Calculations on Ru diffusion along the symmetrical [1-10] tilt boundary (Σ = 3, (111) boundary plane) in body-centred cubic Mo with PBEsol (remark: the same calculation in r2SCAN missed its lab check) yield a ΔE_sub of Ru relative to the most stable Ru state there of 0.00 eV and a ΔE of the Ru interstitial or interstitialcy vs. the most stable Ru configuration there of 0.79 eV.